Simulation summary

Calculations on the H2O adsorption complex on clean Cu(110) (not dissociated, surface concentration 0.93E14 cm-2) with RPBE yield a shortest bond from adsorbate O to surface Cu of 2.30 Å.